Computed values

PbBi2O4 (space group C2/m)
functional: MACE-MPA-0 (machine-learned potential)
cell volume per atom: 19.5 Å^3/atom

CsKSe (space group P4/nmm)
functional: optB88-vdW
directionally averaged hole effective mass (harmonic mean): 1.524 m0

Ca3ZnO (space group Pm-3m)
functional: AM05
electronic density of states near the Fermi level (within about 0.2 eV): 0.651 states/eV per atom
polycrystalline shear modulus in the Voigt-Reuss-Hill approximation: 37.59 GPa
Young's modulus (Voigt–Reuss–Hill average): 91.51 GPa
C11: 90.49 GPa
C12: 35.67 GPa
C44: 46.44 GPa

Ca3As2 (calcium arsenide) (space group P63/mmc)
functional: GW (G₀W₀@r²SCAN)
calculated band gap: 2.38 eV

Co6SiSb (space group P4/mmm)
functional: DFT-PBEsol
electronic density of states near the Fermi level (within about 0.2 eV): 1.414 states/eV per atom
spin polarization around the Fermi energy: -34.01 %
largest local spin magnetic moment μ_spin: 0.588 μB

C2H10N2O5 (space group P21212)
functional: DFT (LDA)
calculated lowest direct bandgap: 3.302 eV

Ca4CdSn2 (space group R-3m), pressurized to 8 GPa
functional: DFT-r2SCAN
volume change: -15.39 %

LiAuH2 (space group R-3m)
functional: SevenNet-0 (machine-learned potential)
lowest optical-branch frequency at the BZ center (negative for an imaginary mode): 144.7 1/cm

CdSiAs2 (cadmium silicon arsenide) (space group Ama2)
functional: WC
formation energy: 0.00 eV/atom
experiment: CdSiAs2 (I-42d): formation enthalpy -74.5 kJ/mol

Co4PtNi (space group P-6m2)
functional: HSEsol
net spin moment: 1.54 Bohr magnetons per atom

GaSiSbN4 (space group R3)
functional: DFT-PBEsol
directionally averaged hole effective mass (harmonic mean): 1.456 m0

Lu2NiIrAl4 (space group Amm2), (010) plane strained biaxially by +3%
functional: MS-PBEl
electronic density of states near the Fermi level (within about 0.2 eV): 0.492 states/eV per atom

ilmenite-type CuVO3 (space group R-3), ε = +4.5% along [0001], all other strain components zero
functional: DFT-r2SCAN
calculated band gap: 0.74 eV

Zr3GeO8 (space group I-42m), ε = +1.6% along [001], all other strain components zero
functional: DFT-r2SCAN
total energy per atom referenced to zero strain: 2.554 meV per atom
uniaxial stress (tension positive): 5.073 GPa

Rb2LiCrI6 (space group P-3m1), (0001) plane strained biaxially by -0.75%
functional: MACE-MPA-0 (machine-learned potential)
total energy per atom referenced to zero strain: 0.325 meV per atom
average in-plane stress (tensile positive): -0.177 GPa

Co8Fe4AlSi3 (space group Pm-3m), (001) plane strained biaxially by +1.5%
functional: DFT-r2SCAN
electronic density of states near the Fermi level (within about 0.4 eV): 0.248 states/eV per atom
spin polarization around the Fermi energy: 27.55 %
largest local spin magnetic moment μ_spin: 3.057 μB